Computed values

Task: estimate the DFT-r2SCAN result for Cl_O in amorphous Ga-Zn oxide (Ga:Zn = 1:5) (mean over sites) (remark: a learned potential made the glass; not checked against measurements).
Answer: reaction energy of filling the O vacancy (negative if favourable) (from ½Cl2, charge 0 when empty and +1 when filled, Fermi level at the conduction band minimum) -2.04 eV and reaction energy of filling the O vacancy (negative if favourable) (from ½Cl2, charge +2 when empty and +1 when filled, Fermi level at the conduction band minimum) -2.44 eV

Task: estimate the DFT-r2SCAN result for F on O's site in amorphous In2O3 (at an O site originally bonded to In at 2.17 Å, In at 2.18 Å, In at 2.29 Å, In at 2.37 Å) (remark: a learned potential made the glass; not checked against measurements; one site in one model).
Answer: reaction energy of filling the O vacancy (negative if favourable) (from ½F2, charge +2 when empty and +1 when filled, Fermi level at the conduction band minimum) -3.52 eV

Task: estimate the DFT-HSE06 result for N_O in amorphous In-Ga oxide (In:Ga = 3:1) (at an O site originally bonded to Ga at 1.82 Å, In at 2.23 Å, In at 2.24 Å) (remark: a learned potential made the glass; not checked against measurements, and a related check on crystals missed; one site in one model).
Answer: reaction energy of filling the O vacancy (negative if favourable) (from ½N2, charge 0 when empty and -1 when filled, Fermi level at the conduction band minimum) 0.52 eV and reaction energy of filling the O vacancy (negative if favourable) (from ½N2, charge +2 when empty and -1 when filled, Fermi level at the conduction band minimum) 0.39 eV

Task: estimate the DD-PBE0 result for Cl_O in amorphous Ga-Zn oxide (Ga:Zn = 2:1) (at an O site originally bonded to Ga at 1.86 Å, Ga at 1.92 Å, Ga at 2.02 Å) (remark: a learned potential made the glass; not checked against measurements; one site in one model).
Answer: reaction energy of filling the O vacancy (negative if favourable) (from ½Cl2, charge 0 when empty and +1 when filled, Fermi level at the conduction band minimum) -1.27 eV and reaction energy of filling the O vacancy (negative if favourable) (from ½Cl2, charge +2 when empty and +1 when filled, Fermi level at the conduction band minimum) -2.74 eV

Task: estimate the HISS result for F on O's site in amorphous In-Ga-Zn oxide (In:Ga:Zn = 10:1:1) (mean over sites) (remark: a learned potential made the glass; not checked against measurements; the sites that gave a value needn't be typical).
Answer: reaction energy of filling the O vacancy (negative if favourable) (from ½F2, charge 0 when empty and +1 when filled, Fermi level at the conduction band minimum) -4.78 eV

Q: What does DFT-HSE06 give for the O-site N dopant in amorphous InGaZnO (In/Ga/Zn = 4/1/1) (at an O site originally bonded to Zn at 2.02 Å, In at 2.16 Å, In at 2.16 Å, In at 2.39 Å) (remark: a learned potential made the glass; not checked against measurements, and a related check on crystals missed; one site in one model)?
A: The reaction energy of filling the O vacancy (negative if favourable) (from ½N2, charge 0 when empty and -1 when filled, Fermi level at the conduction band minimum) is 0.65 eV and the reaction energy of filling the O vacancy (negative if favourable) (from ½N2, charge +2 when empty and -1 when filled, Fermi level at the conduction band minimum) is 1.15 eV.

Q: What does HISS give for the O-site F dopant in amorphous InGaZnO (In/Ga/Zn = 2/1/1) (mean over sites) (remark: a learned potential made the glass; not checked against measurements)?
A: The reaction energy of filling the O vacancy (negative if favourable) (from ½F2, charge 0 when empty and +1 when filled, Fermi level at the conduction band minimum) is -4.50 eV and the reaction energy of filling the O vacancy (negative if favourable) (from ½F2, charge +2 when empty and +1 when filled, Fermi level at the conduction band minimum) is -5.25 eV.

Task: estimate the HISS result for F_O in amorphous In-Zn oxide (In:Zn = 1:1) (at an O site originally bonded to Zn at 1.93 Å, In at 2.11 Å, In at 2.13 Å, In at 2.62 Å) (remark: a learned potential made the glass; not checked against measurements; one site in one model).
Answer: reaction energy of filling the O vacancy (negative if favourable) (from ½F2, charge 0 when empty and +1 when filled, Fermi level at the conduction band minimum) -4.50 eV and reaction energy of filling the O vacancy (negative if favourable) (from ½F2, charge +2 when empty and +1 when filled, Fermi level at the conduction band minimum) -5.12 eV

Task: estimate the DFT-HSE06 result for substitutional F at the O site in amorphous InGaZnO4 (mean over sites) (remark: a learned potential made the glass; not checked against measurements).
Answer: reaction energy of filling the O vacancy (negative if favourable) (from ½F2, charge 0 when empty and +1 when filled, Fermi level at the conduction band minimum) -4.43 eV and reaction energy of filling the O vacancy (negative if favourable) (from ½F2, charge +2 when empty and +1 when filled, Fermi level at the conduction band minimum) -4.50 eV

Q: What does DFT-r2SCAN give for F_O in amorphous In-Ga oxide (In:Ga = 1:2) (at an O site originally bonded to Ga at 1.87 Å, Ga at 1.88 Å, Ga at 2.04 Å) (remark: a learned potential made the glass; not checked against measurements; one site in one model)?
A: The reaction energy of filling the O vacancy (negative if favourable) (from ½F2, charge 0 when empty and +1 when filled, Fermi level at the conduction band minimum) is -4.93 eV and the reaction energy of filling the O vacancy (negative if favourable) (from ½F2, charge +2 when empty and +1 when filled, Fermi level at the conduction band minimum) is -4.31 eV.

Q: What does HSE06 (relaxed in HSE06) give for Cl on O's site in amorphous In-Ga-Zn oxide (In:Ga:Zn = 1:1:2) (mean over sites) (remark: a learned potential made the glass; not checked against measurements)?
A: The reaction energy of filling the O vacancy (negative if favourable) (from ½Cl2, charge +2 when empty and +1 when filled, Fermi level at the conduction band minimum) is -2.25 eV.

Q: What does DFT-r2SCAN give for F_O in amorphous In-Zn oxide (In:Zn = 1:5) (at an O site originally bonded to Zn at 1.95 Å, Zn at 1.96 Å, Zn at 1.96 Å, Zn at 2.01 Å) (remark: a learned potential made the glass; not checked against measurements; one site in one model)?
A: The reaction energy of filling the O vacancy (negative if favourable) (from ½F2, charge 0 when empty and +1 when filled, Fermi level at the conduction band minimum) is -4.83 eV and the reaction energy of filling the O vacancy (negative if favourable) (from ½F2, charge +2 when empty and +1 when filled, Fermi level at the conduction band minimum) is -3.75 eV.